Calculated properties

a ferroelectric Pca2_1 Hf0.5Zr0.5O2(001) film sandwiched between O-terminated RuO2(100) electrodes under short-circuit conditions (8 cation planes thick, ordered alloy, rutile RuO2 strained to fit the film, abrupt single-domain model, polarization counted from cubic fluorite, with 1/2 O added for each outermost cation at its top interface, polarized toward the top interface, at the interface that the polarization points away from) was studied in r²SCAN+rVV10 (remark: not checked against measurements), where its areal density of contacts from the film's O to the electrode's Ru equals 7.6 per nm², its shortest length of contacts from the film's O to the electrode's Ru equals 1.78 Å, its mean length of contacts from the film's O to the electrode's Ru equals 1.88 Å, its areal density of contacts from the film's Hf to the electrode's O equals 6.3 per nm², its shortest length of contacts from the film's Hf to the electrode's O equals 2.16 Å and its mean length of contacts from the film's Hf to the electrode's O equals 2.39 Å.